Computed values

CaRhBi (Pnma), (100) surface plane, 10.9 Å film / r2SCAN meta-GGA / N(E) within ~0.2 eV of E_F: 0.467 states/eV per atom
HfAs (Cmcm), (001) surface, 17.5 Å film / optB86b-vdW (remark: doubtful: it includes the strain energy of another functional's geometry) / surface energy σ: 2.03 J/m²
TaV3Mo4 (Pmmm), W_{V} (site 1 of 2), 1 in 12 / HSE06 hybrid DFT (remark: doubtful: it includes the strain energy of another functional's geometry) / energy of substitution: 0.00 eV
Ti3CuAg2S8 (R-3m) / DFT (PBEsol) / ρ_calc: 4.321 g cm⁻³ / mean nearest-neighbour distance: 2.409 Å / cell length a: 7.077 Å / c-axis length: 18.06 Å / avg. distance from Cu to its 4 NNs: 2.426 Å / avg. distance from Ag to its 4 NNs: 2.410 Å
ZrCl (P-3m1) / HSE03 / calculated energy gap: 0.00 eV
ScFeAl5 (P4/mmm), Ni_{Fe}, 1 in 4 / optB88-vdW (remark: doubtful: it includes the strain energy of another functional's geometry) / energy of substitution: -0.68 eV
Hf2TiTe9 (P-1) / HSE06+D3(BJ) / N(E) within ~0.4 eV of E_F: 0.259 states/eV per atom
MnPd2Ga, (100)-cut slab, about 8 Å thick ({110} on the underlying tetragonal axes) / DFT (PBEsol) / total magnetic moment per atom: 1.08 μB per atom
Ti4WCo3 (P4/mmm) / BEEF-vdW / calculated energy gap: 0.00 eV
FePt2Au, (11-20)-cut slab, about 8 Å thick, with Ag for the outermost Au / DFT (PBEsol) / mean nearest-neighbour distance: 2.585 Å / separation of the outermost nuclei along the surface normal: 7.177 Å / substituent–host NN distance in the slab: 2.736 Å
PbAl2TiO6 (C2/c) / HSEsol+SOC / calculated E_g (direct): 4.492 eV / m_h* (harmonic average over directions): 1.358 m_e
HfPtGe (P31m) / r2SCAN meta-GGA / cell length a: 6.722 Å / c-axis length: 3.890 Å
RhCoP (P4/nmm), (100) surface plane, 19.2 Å film / HSE06 hybrid DFT / E_vac − E_F: 4.99 eV
In2Ge2O7 (Fd-3m), Ni_{In}, 1 in 8 / DFT (PBEsol) / cell spin magnetic moment: 3 μB / maximum spin magnetic moment on a single atom: 1.783 μB
Ti6GaSn2 (P31m), neutral Ga-on-Sn antisite, 27-atom cell / DFT-LDA / N(E) within ~0.4 eV of E_F: 1.045 states/eV per atom
CuSnSb (F-43m), Ni_{Cu}, 1 in 8 / r2SCAN+rVV10 (remark: doubtful) / energy of substitution: -0.52 eV
HfRhAl (Pnma), (010) surface plane, 8.5 Å film / HSE06 hybrid DFT / N(E) within ~0.2 eV of E_F: 0.421 states/eV per atom
Sc3Cu4Sn2 (P31m), Vac_{Cu}^{0} (6-fold site), 27-atom cell / DFT (PBEsol) / N(E) within ~0.4 eV of E_F: 0.633 states/eV per atom
In2Ga4Te3S3, free-standing 2D crystal / r2SCAN meta-GGA / cell length a: 3.942 Å / b-axis lattice constant: 22.75 Å / separation of the outermost nuclei along the surface normal: 5.565 Å
1T-HfTe2 (P-3m1) / BEEF-vdW / N(E) within ~0.4 eV of E_F: 0.256 states/eV per atom
Cu3Ge (P6_3/mmc), (10-11) surface plane, 12.2 Å film / PBEsol+D3(BJ) / N(E) within ~0.2 eV of E_F: 0.313 states/eV per atom
LaCrOSe2 (C2/m), (010) surface plane, 7.7 Å film / r2SCAN meta-GGA / total magnetic moment per atom: 0.70 μB per atom
Mg2CrMn3S8 (R-3m), Vac_{S}^{0} (next to 1 Cr, 1 Mg and 2 Mn), 28-atom cell / PBEsol+DMFT / largest screened d-shell local moment in the paramagnetic phase: 3.958 μB / max. instantaneous d moment: 4.072 μB
Y4Ag3Ga (R-3m), neutral Y vacancy (next to 7 Ag and 1 Ga), 32-atom cell / HSE06 hybrid DFT / N(E) within ~0.4 eV of E_F: 0.572 states/eV per atom
PbSi2Ge3 (C2221) / DFT (PBEsol) / bulk modulus: 64 GPa
Mn3Fe3PtCo (P4mm) / DFT (PBEsol) (remark: doubtful) / N(E) within ~0.4 eV of E_F: 1.272 states/eV per atom / spin polarization around the Fermi energy: 1.02 % / maximum spin magnetic moment on a single atom: 1.798 μB
SrMgGe (Pnma), (100) surface plane, 3.9 Å film / DFT (PBEsol) / surface energy σ: 0.91 J/m²
AuAlS2 (P2/c), (110) surface, 15.7 Å film / DFT (PBEsol) / E_vac − E_VBM: 6.14 eV
Ca2Rh3Al (R-3m), Rh_{Al}^{0}, 24-atom cell, from the pure elements / PET-OMat-S (machine-learned potential) / formation energy: 1.26 eV
Fe5Pt3 (Cmmm), Vac_{Fe}^{0} (site 3 of 3), 32-atom cell, Pt-rich / r2SCAN meta-GGA / formation energy: 1.13 eV
Al5Sb3Se3 (Pmm2) / r2SCAN meta-GGA / electron effective mass: 0.25 m_e
T2-Ta5B2Si (I4/mcm), B_{Si}^{0}, 32-atom cell, from the pure elements / rev-vdW-DF2 (remark: doubtful: it includes the strain energy of another functional's geometry) / formation energy: 1.24 eV